α-cristobalite SiO2(101) with 4.9 single silanols per nm², reaction O-AlMeCl* + OH → O-AlCl(OH)* + Me (ligand's substitution by a radical; following O-H* + AlMe2Cl → O-AlMeCl* + CH4; the grafted Al is bonded to one O and one OH of the surface), 1.63 nm² cell
functional: RPBE//r2SCAN+rVV10
remark: not checked against measurements
ΔE_rxn from the separated reactants to the separated products: -1.87 eV
E_rxn at the most stable site found (separated products vs. separated reactants): -2.02 eV
energy change from separated reactants to products still adsorbed on the surface: -1.83 eV
desorption energy of the gaseous product: -0.04 eV